First-principles data

According to r2SCAN meta-GGA, ScYK2O4 (R-3m) has a D_calc of 3.86 g/cm3, an energy relative to competing phases of 33 meV/atom and a crystal binding energy relative to isolated atoms of 5.63 eV atom⁻¹. According to r2SCAN meta-GGA, SF7B (Pnma) has a D_calc of 2.44 g/cm3, an energy relative to competing phases of -33 meV/atom and a crystal binding energy relative to isolated atoms of 4.02 eV atom⁻¹. According to r2SCAN meta-GGA, C54 TiSi2 has a D_calc of 4.12 g/cm3, an energy relative to competing phases of 23 meV/atom, a crystal binding energy relative to isolated atoms of 5.20 eV atom⁻¹ and an electronic density of states at the Fermi level N(EF) of 0.35 per eV per atom. Measurements on it find a density of 3.9 g/cm³ (orthorhombic). At the rev-vdW-DF2 level, (NO)(SO3F) (R3m) shows a D_calc of 2.02 g/cm3 and an energy relative to competing phases of 53 meV/atom. At the r2SCAN meta-GGA level, V2TiC3 (Immm) shows a D_calc of 5.54 g/cm3, an energy relative to competing phases of 50 meV/atom, a crystal binding energy relative to isolated atoms of 6.83 eV atom⁻¹ and an electronic density of states at the Fermi level N(EF) of 0.41 per eV per atom. According to r2SCAN+U, VNb2O4 (Pnnm) has a D_calc of 6.20 g/cm3. At the DFT (PBEsol) level, BeTc (Pmma) shows a D_calc of 7.91 g/cm3, an energy relative to competing phases of 275 meV/atom and an electronic density of states at the Fermi level N(EF) of 0.63 per eV per atom. According to r2SCAN meta-GGA, BaCs4P (P4/nmm) has a D_calc of 2.43 g/cm3, an energy relative to competing phases of 36 meV/atom, a crystal binding energy relative to isolated atoms of 1.77 eV atom⁻¹ and an electronic density of states at the Fermi level N(EF) of 0.43 per eV per atom. At the r2SCAN+rVV10 level, GaCuGe2P4 (I-4) shows a D_calc of 4.35 g/cm3, an energy relative to competing phases of -13 meV/atom and a crystal binding energy relative to isolated atoms of 3.93 eV atom⁻¹. According to r2SCAN+rVV10, Sb3O6B (P2_1) has a D_calc of 4.91 g/cm3, an energy relative to competing phases of 70 meV/atom and a crystal binding energy relative to isolated atoms of 4.85 eV atom⁻¹. At the r2SCAN+U level, corundum-type Co2O3 shows a D_calc of 6.49 g/cm3 and an energy relative to competing phases of 44 meV/atom. In experiments on Co2O3 (hexagonal), the density is 5.18 g/cm³. According to r2SCAN meta-GGA, NaSbP2S6 (P2_1) has a D_calc of 2.79 g/cm3, an energy relative to competing phases of 5 meV/atom and a crystal binding energy relative to isolated atoms of 3.33 eV atom⁻¹.